Computed values

Within r2SCAN shifted to the HSE06 gap + SOC, monoclinic O2Rb2Se2U (C2/m) is found to have a computed absorption edge offset above Eg of 0.11 eV, a photon energy hν at the 10 per micron onset of direct absorption of 2.37 eV, a direct-transition absorption coefficient α(589 nm) of 1.2 per μm and a theoretical maximum power conversion efficiency of a 0.5 μm thick solar cell from direct absorption of 19.4 %.
Within r2SCAN+rVV10 shifted to the HSE06 gap, C14H10Cu2N6O (Pc) is found to have a computed absorption edge offset above Eg of 0.04 eV, a photon energy hν at the 10 per micron onset of direct absorption of 2.40 eV, a direct-transition absorption coefficient α(589 nm) of 0.00 per μm and a theoretical maximum power conversion efficiency of a 0.5 μm thick solar cell from direct absorption of 15.9 %.
monoclinic PbRb2S2 (P21/c) was studied in r2SCAN+rVV10 shifted to the HSE06 gap, where its computed absorption edge offset above Eg equals 0.48 eV, its photon energy hν at the 10 per micron onset of direct absorption equals 3.15 eV, its direct-transition absorption coefficient α(589 nm) equals 0.00 per μm and its theoretical maximum power conversion efficiency of a 0.5 μm thick solar cell from direct absorption equals 8.4 %.
Within r2SCAN shifted to the HSE06 gap, orthorhombic BeN4SrTh2 (Cmcm) is found to have a computed absorption edge offset above Eg of 0.74 eV, a photon energy hν at the 10 per micron onset of direct absorption of 3.30 eV, a direct-transition absorption coefficient α(589 nm) of 0.00 per μm and a theoretical maximum power conversion efficiency of a 0.5 μm thick solar cell from direct absorption of 6.0 %.
Within r2SCAN+rVV10 shifted to the HSE06 gap, monoclinic C18H22Cl4N10O3Re2 (C2/m) is found to have a computed absorption edge offset above Eg of 0.02 eV, a photon energy hν at the 10 per micron onset of direct absorption of 4.32 eV, a direct-transition absorption coefficient α(589 nm) of 0.00 per μm and a theoretical maximum power conversion efficiency of a 0.5 μm thick solar cell from direct absorption of 2.0 %.
triclinic CuC4NH3I (P-1) was studied in r2SCAN+rVV10 shifted to the HSE06 gap, where its computed absorption edge offset above Eg equals 0.16 eV, its photon energy hν at the 10 per micron onset of direct absorption equals 2.39 eV, its direct-transition absorption coefficient α(589 nm) equals 1.9 per μm and its theoretical maximum power conversion efficiency of a 0.5 μm thick solar cell from direct absorption equals 20.2 %.
monoclinic Ba4ISbTe2 (P2/m) was studied in r2SCAN+rVV10 shifted to the HSE06 gap, where its computed absorption edge offset above Eg equals 0.21 eV, its photon energy hν at the 10 per micron onset of direct absorption equals 2.21 eV, its direct-transition absorption coefficient α(589 nm) equals 9.0 per μm and its theoretical maximum power conversion efficiency of a 0.5 μm thick solar cell from direct absorption equals 24.0 %.
Within r2SCAN+U+rVV10 shifted to the HSE06 gap, NiClF3 (P1) is found to have a computed absorption edge offset above Eg of 0.04 eV, a photon energy hν at the 10 per micron onset of direct absorption of 1.07 eV and a theoretical maximum power conversion efficiency of a 0.5 μm thick solar cell from direct absorption of 30.5 %.